- CaCH2O3Cl in C2/m, -0.5% biaxial strain in the (001) plane: DFT (PBEsol) (remark: doubtful) hole mass (harmonic mean over directions) 2.709 m_e
- trigonal Mo2WS6 in P3m1, +2% uniaxial strain along [11-20], other dimensions held: PBE+D3(BJ) hole mass (harmonic mean over directions) 0.650 m_e, energy relative to the unstrained cell 4.678 meV/atom, uniaxial stress, positive in tension 4.460 GPa